First-principles data

Compound, System, Functional, Remark, Result
beta-Si3N4 (0001) (clean surface), "surface N atom (bonded to 2 Si, and to Si of the adsorbate; 0.2 Å below the adsorbate-free surface's top heavy atom) beside intact adsorbed SiH2(NEt2)2, surface concentration Γ = 0.67 nm⁻²", PBEsol ΔSCF on r²SCAN+rVV10 geometries, "its lab check passed, but had no case like this; the surface is metastable, as it has a lower form; partly dissociated, with a bond stretched by over 18%; at best metastable, as a reacted form is lower", "EB(N 1s) (adsorbate-free surface E_vac = 0, calibrated to one experimental line) 403.26 eV; binding energy offset of the nitrogen 1s photoemission peak from the substrate's own peak 0.45 eV"
"Si(100)-(2×1):H,OH with one of each on every dimer and all OH along the same edge of the row", "N atom (in a molecule with no bond to the surface; bonded to 2 H and N; accepting an H bond from O; one of 2 alike) of intact adsorbed N2H4, surface concentration Γ = 0.85 nm⁻²", HSE06 ΔSCF on r²SCAN+rVV10 geometries, "the surface is metastable, as it has a lower form", "EB(N 1s) (adsorbate-free surface E_vac = 0, calibrated to one experimental line) 405.65 eV"
clean (10-10)-oriented AlN surface, "N atom (in C4H12N2Sn; bonded to 2 C and Sn, and to Al of the surface) of reacted Sn(NMe2)4 (split into C4H12N2Sn (on Al and N), C2H6N (on Al and N) and C2H6N (on Al)), surface concentration Γ = 0.59 nm⁻²", PBEsol ΔSCF on r²SCAN+rVV10 geometries, "its lab check passed, but had no case like this; other products may be lower", "EB(N 1s) (adsorbate-free surface E_vac = 0, calibrated to one experimental line) 402.99 eV; binding energy offset of the nitrogen 1s photoemission peak from the substrate's own peak 1.63 eV"